Computed values

| Formula | System | Theory | Remark | Result |
|---|---|---|---|---|
| indium gallium oxide (amorphous, 1 In per 5 Ga) | O atom (bonded to 3 Ga; 2.71 Å from the defect) at interstitial H (charge -1; as a hydroxyl; nearest metals Ga at 2.3 Å, Ga at 2.5 Å, Ga at 2.6 Å, Ga at 2.7 Å and Ga at 2.9 Å) | HSE06 on r2SCAN geometries | such values missed their lab check; a learned potential made the glass; metals trap two of the electrons, and in HSE06 such forms are almost never as stable as charge +1; includes a lasting rearrangement of the glass | ¹⁷O quadrupolar coupling constant C_Q 6.64 MHz |
| indium gallium oxide (amorphous, 2 In per 1 Ga) | O atom (bonded to 3 In and 1 Ga; 3.70 Å from the defect) at interstitial H (charge -1; as a hydroxyl; nearest metals In at 2.6 Å, In at 2.6 Å, In at 2.6 Å, Ga at 2.8 Å and In at 2.9 Å) | LAK on r2SCAN geometries | such values missed their lab check; a learned potential made the glass; it may ionize in a larger cell; metals trap two of the electrons, and in HSE06 such forms are almost never as stable as charge +1 | ¹⁷O quadrupolar coupling constant C_Q 2.50 MHz |
| gallium zinc oxide (amorphous, 2 Ga per 1 Zn) | O atom (bonded to 1 Ga and 2 Zn; to 1 Ga and 3 Zn without the defect; 2.90 Å from the defect) at an O vacancy holding two H (charge 0; as two H on metals; the missing O was bonded to 2 Ga and 1 Zn; nearest metals Ga at 1.7 Å, Zn at 1.8 Å, Ga at 2.1 Å, Ga at 3.0 Å and Ga at 3.3 Å) | r²SCAN | such values missed their lab check; a learned potential made the glass | ¹⁷O quadrupolar coupling constant C_Q 4.29 MHz; quadrupolar asymmetry parameter η_Q 0.05 |